Task: estimate the TASK result for an oxygen vacancy near the a-Al2O3/β-Ga2O3(-201) interface (a-Al2O3 side, 1.0 Å from interface 2, site with 3 Al nearest neighbors) (remark: one site in one model; a metastable level in HSE06; the same calculation in HSE06 missed its lab check).
Answer: charge transition level (CTL) +1/0 with the β-Ga2O3 VBM set to zero 3.53 eV